Simulation summary

| Crystal | System | Functional | Remark | E_sol (from rock-salt SrO, releasing m-HfO2) [eV per Sr] |
|---|---|---|---|---|
| unsupported 6-cation-layer Hf0.5Zr0.5O2 (101) slab cleaved from the tetragonal P42/nmc phase | indexed on a 3.6 × 3.6 × 5.2 Å cell, Hf and Zr in alternate planes, with 2 H2O taken up on each face, doped with 1 Sr for Hf and 1 O vacancy per 45 Å² cell, dopants in the second cation layer at the face with the higher vacuum level before doping | r²SCAN on r²SCAN+rVV10 geometries | not checked against measurements; includes a lasting rearrangement of the host | -0.471 |